CdSiN2 (R-3m)
functional: r²SCAN
lowest zone-center optical phonon frequency (negative if imaginary): 129.2 1/cm